Computed values

Q: What does r2SCAN give for orthorhombic YZn₃ [Pnma] (r²SCAN meta-GGA geometry, axes labelled c, a, b from longest to shortest)?
A: The ⟨vF⟩ is 5.08 ×10⁵ m/s.

Q: What does LAK give for rhombohedral Li₃Al₂ [R3̄m] (geometry optimized at the r²SCAN level)?
A: The ⟨vF⟩ is 10.1 ×10⁵ m/s.

Task: estimate the LAK result for cubic Ca₃Ag₈ [Im3̄m] (geometry optimized at the r²SCAN level).
Answer: ⟨vF⟩ 5.97 ×10⁵ m/s

Task: estimate the r2SCAN + SOC result for orthorhombic HfGe₂ [Cmcm] (DFT-r2SCAN optimised structure, c0 < a0 < b0).
Answer: ⟨vF⟩ 6.38 ×10⁵ m/s

Q: What does HSE06 give for orthorhombic Lu₂Pt [Pnma] (r²SCAN meta-GGA geometry, axes labelled c, a, b from longest to shortest)?
A: The ⟨vF⟩ is 3.21 ×10⁵ m/s.

Q: What does HSE06 give for tetragonal Sc₂RuIn [P4/mmm] (geometry optimized at the r²SCAN level)?
A: The ⟨vF⟩ is 8.21 ×10⁵ m/s.

Q: What does PBEsol give for cubic Sc₃SnB [Pm3̄m] (geometry optimized at the r²SCAN level)?
A: The ⟨vF⟩ is 2.82 ×10⁵ m/s.

Task: estimate the r2SCAN result for La3Pd4Si4 [Immm] (r2SCAN structure, axes a < b < c).
Answer: ⟨vF⟩ 4.20 ×10⁵ m/s

Q: What does PBEsol give for B2 MgTl [Pm3̄m] (geometry optimized at the r²SCAN level)?
A: The ⟨vF⟩ is 14.2 ×10⁵ m/s.

Q: What does LAK give for cubic Li₂CdSn [Fm3̄m] (geometry optimized at the r²SCAN level) (remark: the lattice has imaginary phonons at 295 K in one or more functionals)?
A: The ⟨vF⟩ is 10.8 ×10⁵ m/s.

Task: estimate the PBEsol result for Heusler Ni2ZrIn [Fm-3m] (r2SCAN structure).
Answer: ⟨vF⟩ 3.65 ×10⁵ m/s

Task: estimate the r2SCAN result for hexagonal CaIn₂ [P6₃/mmc] (geometry optimized at the r²SCAN level).
Answer: ⟨vF⟩ 6.40 ×10⁵ m/s

Q: What does LAK give for CsCl-type OsSi (geometry optimized at the r²SCAN level)?
A: The ⟨vF⟩ is 12.5 ×10⁵ m/s.

Q: What does PBEsol give for orthorhombic IrPdB [Fdd2] (DFT-r2SCAN optimised structure, c0 < a0 < b0)?
A: The ⟨vF⟩ is 3.61 ×10⁵ m/s.

Q: What does r2SCAN + SOC give for orthorhombic Y₃In₅ [Cmcm] (r²SCAN meta-GGA geometry, axes labelled c, a, b from longest to shortest)?
A: The ⟨vF⟩ is 4.87 ×10⁵ m/s.

Task: estimate the PBEsol result for orthorhombic La₄C₂Cl₅ [Immm] (r²SCAN geometry, a < b < c setting) (remark: without dispersion, so weakly bound layers or chains may lie too far apart).
Answer: ⟨vF⟩ 4.16 ×10⁵ m/s

Q: What does LAK give for B11 TiAu (geometry optimized at the r²SCAN level)?
A: The ⟨vF⟩ is 4.89 ×10⁵ m/s.

Q: What does LAK give for CsCl-type LaZn [Pm-3m] (r2SCAN structure) (remark: the lattice has imaginary phonons at 295 K in one or more functionals)?
A: The ⟨vF⟩ is 5.52 ×10⁵ m/s.

Task: estimate the PBEsol result for orthorhombic Ca₂Zn₃Sn₆ [Cmcm] (DFT-r2SCAN optimised structure, c0 < a0 < b0).
Answer: ⟨vF⟩ 7.14 ×10⁵ m/s

Task: estimate the LAK result for orthorhombic Mg₂Au [Pnma] (r²SCAN meta-GGA geometry, axes labelled c, a, b from longest to shortest).
Answer: ⟨vF⟩ 11.2 ×10⁵ m/s

Task: estimate the LAK result for PtTl2 [I4/mcm] (r2SCAN structure).
Answer: ⟨vF⟩ 8.22 ×10⁵ m/s

Task: estimate the HSE06 result for hexagonal HfCuGa [P6₃/mmc] (geometry optimized at the r²SCAN level) (remark: the lattice has imaginary phonons at 295 K in one or more functionals).
Answer: ⟨vF⟩ 6.00 ×10⁵ m/s

Task: estimate the r2SCAN result for trigonal SrGe₂ [P3̄m1] (geometry optimized at the r²SCAN level).
Answer: ⟨vF⟩ 5.69 ×10⁵ m/s

Q: What does r2SCAN + SOC give for orthorhombic Ca₄Ni₄Ge₃ [Cmcm] (r²SCAN geometry, a < b < c setting)?
A: The ⟨vF⟩ is 5.08 ×10⁵ m/s.